DFT results

Compound & Symmetry & Method & Unit-cell parameter a [Å] & experiment \\
\hline
RbOs$_{2}$O$_{6}$ & Fd$\bar{3}$m & AM05 & 10.125 & a = 10.114 Å (β-pyrochlore) \\